{"formula": "perovskite CaTiO3 with 1 Na for Ca and 1 F for O in 8 formula units", "case": "lowest arrangement found, stress-free, space group Pm, pseudocubic axes a ≤ b ≤ c, single domain at 0 K and fixed strain", "xc": "PBEsol", "remark": "the same calculation in r2SCAN+rVV10 missed its lab check; the perovskite cell's tilts and polarity may come from its cation order; the cell is polar, so this may be a frozen ferroelectric's response; r2SCAN+rVV10 overestimates undoped CaTiO3's permittivity", "permittivity between fields of ±1 MV/cm (along b)": 142, "polarization induced by 1 MV/cm (along b) [μC/cm²]": 12.49, "energy density stored at 1 MV/cm (along b) [J/cm³]": 4.63}
{"formula": "bond scission of adsorbed CHCHCCHCCH that gives CHCCHCCHC* and H* on rhodium (100)", "xc": "RPBE//rev-vdW-DF2", "activation barrier from the adsorbed reactant [eV]": 0.72}